Calculated properties

DD-RSH-CAM predicts that a Ca_Mo center in rhombohedral molybdenum disulfide has a zero-phonon line for electron capture in charge state -1 of 0.66 eV, a reorganisation energy λ for electron capture by a centre of charge -1 of 0.04 eV, a free-to-bound emission peak (radiative electron capture, initial q = -1) of 0.63 eV and a PL band width W(300 K) for electron capture by the -1 state of 0.10 eV.
r2SCAN with HSE06 band edges gives a Fe_Y center in YAG (YAG) (remark: this method missed its lab check on levels) a zero-phonon line for hole capture in charge state -1 of 3.45 eV, a lattice relaxation energy for hole capture by the -1 charge state of 0.94 eV, an avg. phonon energy (h⁺ capture at q = -1) of 64 meV, a lower bound on the electron–phonon coupling strength (Huang–Rhys S) for hole capture at defect charge -1 of 14.7, a classical barrier for nonradiative hole capture in charge state -1 of 1.66 eV and a PL band width W(300 K) for hole capture by the -1 state of 0.63 eV.
hybrid DFT (HSE06) predicts that a Sc_Li center in ferroelectric lithium niobate (R3c) has a zero-phonon line for hole capture in charge state +1 of 4.52 eV, a lattice relaxation energy for hole capture by the +1 charge state of 0.54 eV, an avg. phonon energy (h⁺ capture at q = +1) of 78 meV, a lower bound on the electron–phonon coupling strength (Huang–Rhys S) for hole capture at defect charge +1 of 6.9, a classical barrier for nonradiative hole capture in charge state +1 of 7.38 eV and an emission maximum assuming radiative hole capture by a center of charge +1 of 3.98 eV.
hybrid DFT (HSE06) predicts that Mo on Al's site in Al2SbAs (P-4m2) (an ordered alloy) has a zero-phonon line for electron capture in charge state +1 of 0.83 eV, a reorganisation energy λ for electron capture by a centre of charge +1 of 0.23 eV, a mean phonon energy ħω for electron capture at q = +1 of 24 meV, a Huang–Rhys factor (lower bound) for electron capture in the +1 charge state of 9.5, a classical CC-diagram barrier to nonradiative electron trapping by a defect of charge +1 of 0.38 eV and a free-to-bound emission peak (radiative electron capture, initial q = +1) of 0.60 eV.